Crystal & Symmetry & System & Theory & Remark & Length of the most stretched La–O bond at 36.8% shear strain [Å] & Length of the most stretched La–O bond at 38.5% shear strain [Å] \\
\hline
La2O3 & P-3m1 & A-type structure, in shear on (11-20) along [0001], other stresses relaxed & DFT (r2SCAN) & the indices depend on the axes' setting, which may be turned 180° about c from the usual one & 4.127 & 4.195 \\